DFT results

surface reaction SiF2I(ads) → SiF2(ads) + I(ads) on C49-TiSi2(021) with Si termination (lattice parameters a < c < b) by harmonic transition-state theory on r2SCAN+rVV10//rev-vdW-DF2 (remark: the same calculation in rev-vdW-DF2 missed its lab check on barriers; the surface itself rearranges; an earlier saddle may be higher) => log10 of the reverse rate coefficient in s⁻¹ per surface site at 300 °C, for unit coverages of the reacting species 4.6
β-Si3N4(0001) with 6.0 NH2 and 6.0 NH per nm², gain peak (mostly the N-H stretch of hydrogen-bonded NH bonded to two Si; the higher in wavenumber of 2 such) in the infrared difference spectrum (after less before, reacting groups only, field normal to the surface, 20 cm-1 line width) of the step N-H* + SiMe2(NMe2)2 → N-SiMe2(NMe2)* + HNMe2, 1.5 nm² cell by r2SCAN+rVV10 (remark: not checked against measurements; the product may have lower forms) => IR band strength gained per cell, quoted for a single line with the same peak height 23 km/mol
m-HfO2, point defect C_i, charge +3, spin 1/2, about C1 symmetry, nucleus: O with 4 Hf at 2.10 to 2.26 Å, 3.01 Å from the atom with the most spin by DD-PBE0 on HSE06 geometries (remark: this charge is never the stable one) => a_iso(¹⁷O) -5.15 MHz, b(¹⁷O) in A∥ = a + 2b -2.84 MHz, eQV_zz/h at the ¹⁷O nucleus -0.73 MHz, integrated spin magnetization in the atom's Voronoi volume 0.018 electrons
Ta2C (tantalum carbide) (P-3m1), Co diffusion via vacancies, replacing tantalum, with a tantalum-site vacancy as its partner by optB86b-vdW on r2SCAN geometries (remark: not checked against measurements; activation energies built on it missed their lab check) => activation energy for migration within the (001) plane 2.89 eV, upper bound on the 3D migration barrier 4.42 eV, maximum saddle-point energy of the dopant-moving jumps, with the lowest dopant–vacancy pair as zero 2.39 eV
amorphous gallium-zinc oxide (1:5 Ga:Zn), Zn atom (neighbours O at 1.92, 1.98 and 1.99 Å; nearest metal Zn at 2.70 Å; 1.83 Å from the defect) at an O vacancy (charge +1; the missing O was bonded to 1 Ga and 2 Zn; nearest metals Ga at 1.8 Å, Zn at 1.8 Å, Zn at 1.8 Å, Zn at 3.1 Å and Zn at 3.4 Å) by r2SCAN (remark: not checked against measurements; a learned potential made the glass; the isotropic part lacks core polarization; this form is never the stable one in HSE06) => a_iso(⁶⁷Zn) 48.9 MHz, smallest-magnitude principal value of the ⁶⁷Zn hyperfine tensor 43.4 MHz, intermediate-magnitude principal value of the ⁶⁷Zn hyperfine tensor 49.7 MHz, ⁶⁷Zn hyperfine coupling A_zz (largest-magnitude principal value) 53.5 MHz
corundum-type Ga2O3, point defect Sb_Ga by r2SCAN (remark: this charge state isn't settled) => d_NN(Sb–O) at q = +2 1.95 Å, Δr(Sb) from the lattice site, q = +2 0.09 Å, d_NN(Sb–O) at q = +1 2.07 Å, Δr(Sb) from the lattice site, q = +1 0.04 Å, d_NN(Sb–O) at q = 0 2.15 Å, Δr(Sb) from the lattice site, q = 0 0.20 Å
gas-phase reaction SnH3Et → SnH2Et + H by a collision-limit estimate on ωB97M(2)//PBE0-D3(BJ) (remark: not checked against measurements) => common logarithm of an upper bound on the high-pressure-limit rate constant in s⁻¹ at 200 °C -18.5, common logarithm of an upper bound on the high-pressure-limit rate constant in s⁻¹ at 300 °C -12.4, common logarithm of an upper bound on the high-pressure-limit rate constant in s⁻¹ at 400 °C -8.0
a free-standing (011) film of 8 cation layers cut from polar orthorhombic (Pca21) ZrO2, polar axis c, with 1 × (O²⁻ added on the positive face and O²⁻ taken off on the negative face) per 38 Å² cell by LDA on r2SCAN+rVV10 geometries (remark: not checked against measurements; it may have no barrier to the lower form; only metastable) => difference in vacuum energy level, positively poled face minus negatively poled face 1.31 eV
the aqueous equilibrium [Ge(H3SiO4)(OH)3] + H2O ⇌ [Ge(H3SiO4)(OH)4]⁻ + H⁺, ligand, in any protonation state: silicate by r2SCAN-D4/SMD//B3LYP-D4 with 12 explicit outer waters (remark: the same calculation in ωB97M-V/SMD missed its lab check; the method's mean absolute error on like measurements is 2.6 log units) => pKa (25 °C) 7.2
amorphous InGaZnO4 generated with a cooling rate of 270 K/ps, Zn atom (bonded to 4 O; 2.55 Å from the defect) at interstitial H (charge +1; as a hydroxyl; nearest metals Ga at 2.4 Å, Zn at 2.6 Å, Ga at 2.6 Å, In at 2.7 Å and In at 2.7 Å) by r2SCAN (remark: such values missed their lab check; a learned potential made the glass) => ⁶⁷Zn C_Q 34.0 MHz, EFG asymmetry parameter η 0.32
NbCl5 adsorbed on Ru(0001)-(2×2)-O with 0.25 ML O in hcp hollows, associative (non-dissociative) adsorption at 0.99 nm⁻² by rev-vdW-DF2 (remark: not checked against measurements) => E_slab+ads − E_slab − E_ads,free -2.94 eV
near-interface Ge dangling bond with three Ge back-bonds at GeO2/Ge(111), 1.0 Å deep in Ge, measured from interface 1 by HSE06 (remark: one site in one model; one charge is only metastable; this method failed its lab check on Si and SiC) => ε_vert(+1→0) − E_V(Ge) 0.06 eV, E_rel (q: +1 → 0, after the vertical transition) 0.28 eV, ε_vert(0→+1) − E_V(Ge) -0.51 eV, E_rel (q: 0 → +1, after the vertical transition) 0.28 eV, total mass-weighted displacement, +1/0 4.2 amu^½ Å